Computed values

- LaPt2Si2 (space group P4/nmm): DFT-r2SCAN incompressibility 147 GPa
- Rb3Bi3O8 (space group P-3m1): DFT-r2SCAN mass density 6.08 g cm⁻³, ΔE vs. competing phases 117 meV per atom, cohesive energy per atom 3.48 eV per atom
- TlMnO3 (space group P-1): r2SCAN+U volume per atom 12 Å3/atom
- Ta2WBC (space group Cmcm): DFT-r2SCAN volume per atom 12 Å3/atom
- CoFeO2 (space group P21/m): DFT-r2SCAN maximum local moment m_max 3.59 μB, volume magnetization μ0M 0.00 T
- Li2MnS2 (space group P-3m1): DFT-r2SCAN calculated band gap 2.4 eV
- CsCaYCl6 (space group P-31c): DFT-PBE calculated band gap 5.4 eV
- monoclinic LiMnO2 (space group C2/m): DFT-r2SCAN mass density 4.26 g cm⁻³, ΔE vs. competing phases 8 meV per atom, cohesive energy per atom 4.81 eV per atom; vs measured: LiMnO2 (orthorhombic, Pmmn): density = 4.2 g/cm³
- ordered Ba0.5Sr0.5ZnSn (space group P-6m2): DFT-r2SCAN E_form -0.6 eV per atom
- KScGeS4 (space group P2_1): r2SCAN+rVV10 volume per atom 23 Å3/atom
- ordered In0.5Al0.5N (space group Pmc2_1): r2SCAN+rVV10 magnetization M 0.0 μB/atom
- Li2Fe2NbO6 (space group P1): r2SCAN+U E_form -2.2 eV per atom